{"formula": "La8Cu3O16", "sg": "P1", "xc": "r2SCAN", "magnetic moment [μ_B/atom]": 0.00}